DFT results

| Crystal | Case | Method | Remark | O 1s core-electron binding energy (CEBE) relative to vacuum after calibration to a single measured line [eV] | E_B(O 1s) − E_B(substrate O 1s) [eV] |
|---|---|---|---|---|---|
| amorphous SiO2 with 2.1 OSiMe3 and 2.1 OH per nm² | surface O atom (bonded to H and Si; accepting an H bond from O, donating an H bond to O; 3.8 Å below the surface's top heavy atom) | PBEsol ΔSCF on r2SCAN+rVV10 geometries | its lab check passed, but had no case like this; one small patch, and a learned potential made the glass; the surface is metastable, as it has a lower form | 538.04 | 0.50 |